When Mg3Mn3O4(BO3)2 (P1) is calculated with r2SCAN+U, the hole effective mass along a is 2.4 m₀ and the mh* (⊥ ac plane) is 8.6 m₀.
We ran r2SCAN+rVV10 on C14H14CdN4S2 (No. 14) and found that its hole mass 18° off [101] is 1.1 m₀, its hole mass 9° off [10−1] is 3.2 m₀ and its hole effective mass along b is 6.0 m₀.
When ZnScCrO4 (No. 74) is calculated with r2SCAN+U, the c-axis hole mass mh,c is 2.0 m₀, the hole effective mass along b is 3.9 m₀ and the hole effective mass along a is 6.8 m₀.
We ran r2SCAN on GaAl2P3 (No. 9) and found that its hole effective mass at 23 degrees from the direction perpendicular to the bc plane is 0.55 m₀, its hole effective mass along b is 0.56 m₀ and its effective hole mass along a direction tilted 23° from the c axis is 0.56 m₀.
When Rb2TaCl6 (I4/mmm) is calculated with r2SCAN+rVV10, the ab-plane hole mass is 32 m₀.
When KBaOF (R3m) is calculated with r2SCAN, the ab-plane hole mass is 3.6 m₀.
We ran r2SCAN on FrRb2Ga9 (No. 119) and found that its ab-plane hole mass is 0.18 m₀ and its c-axis hole mass mh,c is 1.0 m₀.
When C6H4Ag2N4 (No. 14) is calculated with r2SCAN+rVV10, the hole effective mass at 20 degrees from the direction perpendicular to the bc plane is 1.7 m₀, the hole effective mass along b is 2.8 m₀ and the effective hole mass along a direction tilted 20° from the c axis is 10 m₀.
When La(H2PO2)3 (lanthanum hypophosphite) (No. 2) is calculated with r2SCAN, the mh* (21° from b*) is 2.1 m₀, the hole mass 7° off [101] is 3.1 m₀ and the hole mass 12° off [11−1] is 8.1 m₀.
When ErHPo (No. 187) is calculated with r2SCAN, the ab-plane hole mass is 0.19 m₀ and the c-axis hole mass mh,c is 1.0 m₀.
We ran r2SCAN+U on SrCo2(AsO4)2 (P-1) and found that its hole effective mass along b is 44 m₀.
When Li2MnWO6 (No. 146) is calculated with r2SCAN+U, the ab-plane hole mass is 7.6 m₀ and the c-axis hole mass mh,c is 4.4 m₀.
We ran r2SCAN+rVV10 on ordered Mg0.2Cd0.8Te (No. 119) and found that its ab-plane hole mass is 0.63 m₀ and its c-axis hole mass mh,c is 0.83 m₀.
When PbGeS3 (No. 14) is calculated with r2SCAN+rVV10, the hole effective mass along b is 0.47 m₀, the hole mass 15° off [10−1] is 1.3 m₀ and the hole mass 12° off [101] is 4.8 m₀.
We ran r2SCAN+rVV10 on Hg3Se2Br2 (No. 12) and found that its hole effective mass along b is 0.73 m₀, its hole effective mass at 3 degrees from the direction perpendicular to the bc plane is 0.92 m₀ and its effective hole mass along a direction tilted 3° from the c axis is 6.3 m₀.
We ran r2SCAN+rVV10 on Tl3ErI6 (No. 5) and found that its hole effective mass along b is 0.48 m₀, its hole effective mass perpendicular to the bc plane is 0.58 m₀ and its c-axis hole mass mh,c is 1.4 m₀.